DFT results

We ran PBE0-D3(BJ)//ωB97X-D3(BJ) on the gas-phase dissociation P(OMe) → P + OCH3 (remark: not checked against measurements) and found that its bond dissociation energy at 0 K is 3.22 eV.